DFT results

r²SCAN+rVV10 run on unsupported (011) nanosheet comprising 8 cationic layers of orthorhombic Pca21-ZrO2, c-axis polarization, 1 H2O added to each side of the slab, in-plane cell area 38 Å² (remark: not checked against measurements; it may have no barrier to the lower form; only metastable) finished: bulk-referenced out-of-plane strain between cation planes 7 and 8 (labeled from the face with positive bound polarization charge) = -11.1 %
r²SCAN+rVV10 run on free-standing Hf0.5Zr0.5O2 slab (parent phase: tetragonal P42/nmc, orientation: (100), cation layers: 8), uncapped, 2×1 surface supercell, Hf and Zr each occupying every other cation plane, face indexed on a 3.6 × 3.6 × 5.2 Å lattice (remark: this method missed its lab check; it may have no barrier to the lower form; only metastable) finished: percent change in the distance between cation planes 7 and 8 with respect to the bulk (counting from the side with the higher vacuum level) = -15.1 %